cubic diamond (C), defect pair of a single vacancy and a hydrogen interstitial (Vac(C)–H(i)), defect charge 0, electron spin 3/2, point symmetry close to C_3v
functional: DD-PBE0 on HSE06 geometries
remark: a state with opposed spins is lower; not HSE06's ground state
combined contribution of all carbon atoms to the net spin magnetisation: 2.81 electrons
combined contribution of all hydrogen atoms to the net spin magnetisation: 0.19 electrons